First-principles data

Q: What does PBEsol give for Si: silicon with 1 C, 1 F and 1 H added, and 2 Si removed, structure e685c0?
A: The energy relative to the initial configuration is -1.06 eV.